First-principles data

| Compound | Space group | Case | Functional | Remark | Result |
|---|---|---|---|---|---|
| OH⁻ attack on a B(OH)₂-OB(OH)₂ cluster representing B₂O₃ with B–O bond rupture in aqueous medium | - | 3 further explicit waters, etchant at 1 mol/L, associative path | r2SCAN-D4/SMD//B3LYP-D4 | this method missed its lab check; the change with temperature is unreliable | log10 of the per-bond transition state theory rate in s⁻¹ at 80 °C in 1 M etchant 7.0 |
| BN | F-43m | interstitial B, charge +2, spin 1/2, about C3v symmetry, nucleus: B with 4 N at 1.53 to 1.60 Å, 2.33 Å from the atom with the most spin, mean of 3 alike | DD-PBE0 on HSE06 geometries | this charge is never the stable one | isotropic ¹¹B hyperfine coupling constant 22.0 MHz; b(¹¹B) (A∥ = a + 2b) 2.53 MHz; ¹¹B quadrupolar coupling constant CQ 0.99 MHz; Voronoi atomic spin population ρ 0.023 electrons |
| wurtzite gallium nitride | P6₃mc, hexagonal | Fᵢ–Fᵢ pair, charge -1, spin 1/2, about Cs symmetry, nucleus: Ga with 4 N at 1.90 to 1.97 Å, 1.9 Å from the atom with the most spin, mean of 2 alike | PBEsol on HSE06 geometries | - | Voronoi atomic spin population ρ -0.005 electrons |
| diamond cubic silicon | Fd-3m, cubic | Tiᵢ center, net spin 2 μB at charge +2 and 3 μB at charge +1 | r2SCAN + one-dimensional multiphonon theory with HSE06 coupling | one charge would lose its carrier to a band; this level is far from its measurements; depends on where the coupling is taken; such values missed their lab check badly, and real capture can be far faster | σp (direct multiphonon, 300 K, q = +1) 1.4e-20 cm² |
| ZrO₂ in the tetragonal P42/nmc phase with 6.25% titanium substitution on the cation sublattice | - | clamped to the polar phase's (001) plane at -3% biaxial strain, in its own lowest orientation, one quasi-random Zr30Ti2O64 cell | LDA | the same calculation in r2SCAN+rVV10 missed its lab check | mean static k value at fixed strain 40.4; out-of-plane static dielectric constant at fixed strain, with the fourfold axis along the film normal 20.9; minimum principal static dielectric constant (clamped, constant strain) 20.8; intermediate principal static dielectric constant at constant strain 44.9; largest principal static εr at constant strain 55.5 |
| ZrCl₄ on a free-standing graphene monolayer | - | coverage 0.77 per nm², intact | r2SCAN+rVV10 | not checked against measurements | electronic adsorption energy ΔE_ads, exothermic negative -0.43 eV |
| CN/CoAl(110), Al/Co-terminated surface | - | 0.91 nm² cell | rev-vdW-DF2 | the surface itself rearranges; at best metastable in rev-vdW-DF2 | Φ at 7.7 adsorbates per nm² 5.67 eV; Δq_Bader per adsorbate (mean, negative for electron gain) at 7.7 nm⁻² -1.21 e; Φ at 9.9 adsorbates per nm² 7.43 eV; Δq_Bader per adsorbate (mean, negative for electron gain) at 9.9 nm⁻² -1.00 e |
| anatase titanium dioxide | I4₁/amd, tetragonal | Cᵢ center | DD-RSH-CAM | a lower state may be missing; not converged with the cell's size; this method missed its lab check on levels | FWHM at room temperature of the luminescence from hole capture by a centre of charge +3 0.76 eV |
| CHBr + H channel of gas-phase CH₂Br dissociation | - | - | CCSD(T)//ωB97X-D3(BJ) | not checked against measurements; a ground state's spin is unsure; spin-contaminated | 0 K bond dissociation energy 4.35 eV |
| Pca2₁ Hf₀.₅Zr₀.₅O₂ with 18.8% La on cation sites, compensated by vacancies on 4.69% of O sites | - | stress-free, one quasi-random Hf13Zr13La6O61 cell | HSE06 | not checked against measurements; the polar phase is strongly distorted | mean high-frequency relative permittivity 4.42 |
| Ni(iPr-amd) adsorbed on Ni/Si-terminated NiSi(111) | - | iPr-amd: N,N'-diisopropylacetamidinate | r2SCAN+rVV10//rev-vdW-DF2 | the same calculation in rev-vdW-DF2 missed its lab check | formation energy taking Ni(s), CH₄(g), NH₃(g) and H₂(g) as the reference states 4.86 eV |
| the aqueous oxidation of the Si-H bond of Si(SiH3)3-H (a cluster model of silicon) by HOCl | - | 3 further explicit waters, etchant at 1 mol/L, one-step oxidation | LC-ωPBE-D3(BJ)/SMD//B3LYP-D4 | this method missed its lab check; B3LYP-D4 and ωB97M-V disagree, so the saddle may be misplaced | ΔG‡ at 25 °C (maximum rise in G from the reactants or any prior minimum) 170.2 kJ mol⁻¹; log10 of the per-bond transition state theory rate in s⁻¹ at 25 °C in 1 M etchant -17.0 |
| low-density a-InGaZnO₄ model with ρ = 5.53 g·cm⁻³ | - | O atom (bonded to 3 In at 2.03 to 2.10 Å), defect-free, quenched sample 4 | r2SCAN with semicore states | such values missed their lab check; a learned potential made the glass | ¹⁷O quadrupolar coupling constant C_Q 3.67 MHz |
| WO₂I₂* → WO₂I* + I* on W(110) | - | - | harmonic transition-state theory on RPBE//rev-vdW-DF2 | - | decadic logarithm of the forward rate coefficient in s⁻¹ at 200 °C 10.2; decadic logarithm of the forward rate coefficient in s⁻¹ at 300 °C 10.6; decadic logarithm of the forward rate coefficient in s⁻¹ at 400 °C 10.9; log₁₀(k_−1/s⁻¹), reverse step, per site with θ = 1 for each reacting adsorbate, T = 300 °C 10.4; log10 of the reaction probability per incident gas molecule at 300 °C 0.0 |
| trigonal tellurium | - | O(Te) center | r2SCAN+rVV10 | - | shortest O–Te bond length, q = 0 2.03 Å; off-center distance of the O dopant, charge state 0 1.04 Å; shortest O–Te bond length, q = -2 1.91 Å; off-center distance of the O dopant, charge state -2 1.19 Å |
| fcc iridium (322) with a clean, smooth surface | - | primitive surface cell | r²SCAN | - | first-to-second-layer spacing relaxation, Δd12 (contraction negative) -10.5 % |
| gas-phase silylation SiH2Cl2 + SiH2Cl2 → SiH2ClSiHCl2 + HCl | - | - | ωB97X-D3(BJ) | - | molar activation entropy from infinitely separated reactants along the singlet reaction path at 1 bar and 298 K -154.9 J/(mol K); ΔZPVE from the separated reactants to the singlet TS -4.5 kJ mol⁻¹ |
| GaSb | F-43m | perfect screw dislocation, Burgers vector 1/2⟨110⟩, line along ⟨110⟩, core structure: shuffle set, in the middle of a six-membered ring, dipole array with cores 21 Å apart | dielectric-dependent r2SCAN hybrid on r2SCAN geometries | the same calculation in HSE06 missed its lab check | highest occupied level relative to the bulk VBM (bulk band gap 0.7 eV) 0.13 eV; lowest unoccupied state above the bulk valence band maximum, for a bulk band gap of 0.7 eV 0.48 eV |
| Re (rhenium) | P6₃/mmc, hexagonal | Hᵢ center, most stable site, H next to 6 Re, H taken from H2 gas | r2SCAN+rVV10 on rescaled r2SCAN geometries | - | heat of solution without zero-point correction 0.08 eV; E_sol incl. r2SCAN ZPE 0.11 eV |
| gaseous TiH(NHMe)2 | - | name: hydridobis(methylamido)titanium | ωB97M-V//ωB97X-D3(BJ) | not checked against measurements | adiabatic electron affinity 0.24 eV |
| Ni₂CaAs₂ | I4/mmm, tetragonal | r2SCAN structure | r2SCAN + Boltzmann transport with a constant mean free path | this method missed its lab check | Hall carrier concentration nH at 295 K (from the magnitude of the mean RH) 6.24 ×10²² cm⁻³; 295 K Hall mobility per nm of MFP 0.815 cm²/Vs |
| α-quartz silica | P3₂21, trigonal | Cuᵢ center, net spin 0 μB at charge +1 and 1 μB at charge 0 | r²SCAN | one charge is never the lowest (negative U); such energies were too low in their lab check | vertical photoionisation energy for electron release from charge state 0 3.95 eV; vertical luminescence energy for valence-band hole capture, initial defect charge 0 2.66 eV |
| dissociative electron capture by gaseous RhO(OH)₂ to give Rh(OH)₂⁻ and atomic oxygen | - | - | CCSD(T)//ωB97X-D3(BJ) | not checked against measurements; some of this molecule's thresholds have a large triples correction | thermochemical onset at 0 K 1.94 eV |
| gaseous HfCl(NH2)2 | - | name: diamidochlorohafnium | binary-encounter-Bethe (BEB) theory on Hartree-Fock orbitals with an ωB97M-V threshold | not checked against measurements; Hartree-Fock's electronic state may differ from DFT's | ionization rate constant Kiz for Maxwellian electrons at Te = 2 eV 9.2e-16 m³/s; ionization rate constant Kiz for Maxwellian electrons at Te = 3 eV 4.8e-15 m³/s; ionization rate constant Kiz for Maxwellian electrons at Te = 5 eV 2.3e-14 m³/s; ionization rate constant Kiz for Maxwellian electrons at Te = 10 eV 1e-13 m³/s |